## orthorhombic FeLuPt in Imma
PBE results
net magnetic moment μ: 0.78 μB per atom

## rhombohedral Al2BiO6Ti in R3
PBEsol results
average volume per atom: 10.4 A^3/atom

## monoclinic HfNi2Si4Ti in Pm, uniaxially strained by -1% along [100]
PBE results
average volume per atom: 14.4 A^3/atom

## tetragonal Be3CoO4 in I-42m
HSE06 results
net magnetic moment μ: 0.38 μB per atom

## 2H graphite (C), -0.5% isotropic strain within the (0001) plane
rev-vdW-DF2 results
lowest q = 0 optical phonon frequency ν_opt (minus sign if imaginary): 47.01 cm^-1

## orthorhombic AsGa3PSb in Imm2
r2SCAN+D3(BJ) results
average volume per atom: 23.4 A^3/atom

## trigonal Bi2LaLi3 in P-3m1, +1% isotropic strain within the (0001) plane
PET-OMat-S (machine-learned potential) results
lowest q = 0 optical phonon frequency ν_opt (minus sign if imaginary): 59.33 cm^-1

## FeCoPt2B4 in Pm, +1.6% biaxial strain in the (100) plane
PBE results
remark: doubtful: the average over energy may be far from the value at the Fermi level itself, and can even change the other way
mean density of states in a window of roughly ±0.2 eV centred on EF: 0.254 states/eV per atom